Calculated properties

Q: What does r²SCAN give for CuAg3Si2Se6 (P1)?
A: The mixing energy relative to Cu2SiSe3 and Ag2SiSe3 in the Cm structure is 5.842 meV per atom.

Q: What does PBEsol give for Cu3AgSi2Se6 (P1)?
A: The mixing energy relative to Cu2SiSe3 and Ag2SiSe3 in the Cm structure is 5.564 meV per atom.